Sc2InAlN4 (R3m), +0.75% biaxial strain in the (0001) plane; hybrid DFT (HSE06); calculated minimum direct band gap 2.837 eV